Crystal, System, Functional, Remark, Result
"rupture of the Si–N linkage of Si(NHSiH3)(NH2)2-NH2, a molecular model of silicon nitride, by HF together with HCl in aqueous medium", "microsolvated by 3 additional H2O, c(preassociated etchant) = 1 mol/L, associative path", LC-ωPBE-D3(BJ)/SMD//B3LYP-D4, this method missed its lab check, "Gibbs free energy change at 25 °C from the separated reactants to the third transition state (2 H transfers) -85.5 kJ mol⁻¹; relative Gibbs energy of intermediate 5 (adduct, 25 °C, separated reactants = 0) -97.2 kJ mol⁻¹; free energy ΔG at 25 °C of transition state 4 (formation of the Si-F bond) relative to the free reactants -77.2 kJ mol⁻¹; Gibbs free energy of intermediate 6 (adduct) relative to the separated reactants at 25 °C -158.3 kJ mol⁻¹; relative free energy ΔG of the Si–N bond-breaking transition state TS5 at 25 °C (separated reactants taken as zero) -122.1 kJ mol⁻¹; free energy of the product complex with respect to the isolated reactants at 25 °C -152.2 kJ mol⁻¹"
attack of NH2OH through O that cleaves the Si-N bond of Si(NH2)2(OH)-NHSiH3 (cluster model of Si3N4) in water, "3 added explicit waters, c(etchant) = 1 mol/L, along the associative path", r2SCAN-D4/SMD//B3LYP-D4, "this method missed its lab check; in ωB97M-V/SMD it lies below a neighboring minimum, so is no barrier from that side", Gibbs energy ΔG of transition state 3 (hydrogen transfer step) with respect to infinitely separated reactants at 25 °C 29.9 kJ mol⁻¹
the aqueous cleavage of the Ge-Ge bond of Ge(OH)F2-GeH3 (a cluster model of germanium) by water, "3 further explicit waters, in pure water, associative path", r2SCAN-D4/SMD//B3LYP-D4, "this method missed its lab check; in ωB97M-V/SMD it lies below a neighboring minimum, so is no barrier from that side", Gibbs energy ΔG of transition state 3 (hydrogen transfer step) with respect to infinitely separated reactants at 25 °C 154.1 kJ mol⁻¹
"breaking of the Y-O bond in a cluster model of Y2O3, YF2(H2O)-OY(OH)2(H2O), on reaction with H3PO4 in the aqueous phase", "3 additional explicit water molecules, 1 M etchant, pathway in which the metal first binds the incoming group", ωB97M-V/SMD//B3LYP-D4, "this method missed its lab check; in ωB97M-V/SMD it lies below a neighboring minimum, so is no barrier from that side; includes the metal's uptake of water; the metal may hold too few waters; forms with a further bridge, which can be much lower, were left out", "G_rel of the 3rd TS (Y-O bond-breaking step, T = 25 °C, zero at isolated reactants) -147.1 kJ mol⁻¹"
aqueous-phase Si–N bond scission in the SiCN cluster model Si(CH3)(NH2)2-NHSiH3 by HO2⁻ without O–O cleavage in the anion, "3 added explicit waters, c(etchant) = 1 mol/L, along the associative path", LC-ωPBE-D3(BJ)/SMD//B3LYP-D4, "this method missed its lab check; in ωB97M-V/SMD it lies below a neighboring minimum, so is no barrier from that side", "G_rel of the 3rd TS (Si-N bond-breaking step, T = 25 °C, zero at isolated reactants) 65.9 kJ mol⁻¹"
"rupture of the Si–N linkage of Si(NH2)(OH)2-NHSiH3, a molecular model of silicon nitride, by HF together with HCl in aqueous medium", "microsolvated by 3 additional H2O, c(preassociated etchant) = 1 mol/L, associative path", r2SCAN-D4/SMD//B3LYP-D4, "this method missed its lab check; no saddle was found, so a constrained structure stands in for it", "G_rel of the 3rd TS (Si-N bond-breaking step, T = 25 °C, zero at isolated reactants) -62.4 kJ mol⁻¹"
Si-Si bond cleavage in Si(SiH3)F2-SiH3 (a cluster model of silicon) by HF2⁻ in aqueous solution, "6 added explicit waters, c(etchant) = 1 mol/L, along the associative path", r2SCAN-D4/SMD//B3LYP-D4, "this method missed its lab check; no saddle was found, so a constrained structure stands in for it", free energy of the third TS referenced to infinitely separated reactants (Si–Si breaks) at 25 °C 47.2 kJ mol⁻¹
F⁻ attack on SiF3-C(SiH3)3 (a cluster representing SiC or SiCO) with Si–C cleavage in water, "3 added explicit waters, c(etchant) = 1 mol/L, along the associative path", ωB97M-V/SMD//B3LYP-D4, "this method missed its lab check; no saddle was found, so a constrained structure stands in for it", "Gibbs energy of the third transition state relative to the separated reactants (Si-C breaks, 25 °C) 74.6 kJ/mol"